{"compound": "Hf6TaNbC8", "space_group": "C2/m", "method": "r2SCAN meta-GGA", "ΔHf [eV/atom]": -1.09}
{"compound": "Al3B3N4Sb2", "space_group": "P3m1", "method": "rVV10", "DOS within ~0.4 eV of EF [states/eV per atom]": 0.156}
{"compound": "BeCo3O4", "space_group": "I-42m", "method": "PET-OMat-S (machine-learned potential)", "remark": "not the ground state", "K0 [GPa]": 136}
{"compound": "Pd3Zn3SnGe", "space_group": "Pm", "method": "GGA-PBEsol", "ΔHf [eV/atom]": -0.34}
{"compound": "bismuth titanate", "space_group": "C2/m", "method": "optB88-vdW", "hole effective mass (harmonic mean over directions) [m0]": 1.627}
{"compound": "Na3AgH4O4", "space_group": "Cm", "method": "GGA-PBEsol", "ΔHf [eV/atom]": -1.13}
{"compound": "sodium bismuth titanate", "space_group": "R3", "method": "r2SCAN meta-GGA", "remark": "doubtful", "minimum Bi–neighbor distance d_min [Å]": 2.311}
{"compound": "BTaSi2", "space_group": "R3m", "system": "at 8 GPa", "method": "GGA-PBEsol", "DOS within ~0.2 eV of EF [states/eV per atom]": 0.372, "average band velocity magnitude at EF [10⁵ m/s]": 5.851}
{"compound": "WTaN2", "space_group": "P3m1", "method": "GGA-PBE", "computed bandgap energy [eV]": 0.00}
{"compound": "Fe2CoPt3Ni2", "space_group": "Pmm2", "system": "+6.75% shear strain between [001] and [010]", "method": "GGA-PBE", "computed bandgap energy [eV]": 0.00}
{"compound": "InGaTe2", "space_group": "P4/mmm", "method": "GGA-PBEsol", "DOS within ~0.2 eV of EF [states/eV per atom]": 0.447}
{"compound": "InAlSb2", "space_group": "P3m1", "method": "PBE+D3(BJ)", "polycrystalline shear modulus in the Voigt-Reuss-Hill approximation [GPa]": 23.77, "modulus of elasticity (Hill average) [GPa]": 61.05, "C11 [GPa]": 81.68, "C12 [GPa]": 33.45, "C13 [GPa]": 24.00}
{"compound": "WSTe", "space_group": "Pm", "system": "-2% uniaxial strain along [010]", "method": "r2SCAN+D3(BJ)", "DOS within ~0.4 eV of EF [states/eV per atom]": 0.248, "strain energy [meV per atom]": 4.343, "tension-positive uniaxial stress [GPa]": -3.065}
{"compound": "Sn2ZnO3", "space_group": "P4/nmm", "method": "MACE-MPA-0+D3(BJ) (machine-learned potential)", "volume per atom [Å3/atom]": 17.0}
{"compound": "MgZnTe2", "space_group": "R3m", "method": "r2SCAN meta-GGA", "calculated density [g/cc]": 4.609, "average nearest-neighbor distance [Å]": 2.695, "a-axis lattice constant [Å]": 4.434, "unit-cell parameter c [Å]": 43.80, "mean bond length between the Mg site and its 4 nearest neighbours [Å]": 2.765}
{"compound": "niningerite (magnesium sulfide)", "method": "SCAN", "ΔHf [eV/atom]": -1.70, "experiment": "formation enthalpy = -346 kJ/mol (298.15 K)"}
{"compound": "TiTa", "space_group": "Cmmm", "method": "GGA-PBEsol", "DOS within ~0.2 eV of EF [states/eV per atom]": 1.739, "average band velocity magnitude at EF [10⁵ m/s]": 3.610}
{"compound": "Ta3WNbC5", "space_group": "Imm2", "method": "WC", "DOS within ~0.2 eV of EF [states/eV per atom]": 0.376}
{"compound": "InGa3P3As", "space_group": "Cm", "system": "-3% biaxial strain in the (001) plane", "method": "DFT-LDA", "hole effective mass (harmonic mean over directions) [m0]": 0.146}
{"compound": "NbSSe", "space_group": "P-3m1", "method": "DFT-LDA", "volume per atom [Å3/atom]": 19.7}
{"compound": "TaSbO5", "space_group": "Amm2", "method": "GGA-PBE", "computed bandgap energy [eV]": 1.05}
{"compound": "TiSn3Se8", "space_group": "C2/m", "system": "-1% biaxial strain in the (100) plane", "method": "DFT-LDA", "computed bandgap energy [eV]": 0.00}
{"compound": "MoSiC2", "space_group": "P-4m2", "method": "DFT-LDA", "K0 [GPa]": 223}
{"compound": "T1-phase NaNbO3", "space_group": "Cmcm", "method": "GGA-PBE", "remark": "doubtful", "effective mass of electrons [m0]": 0.45}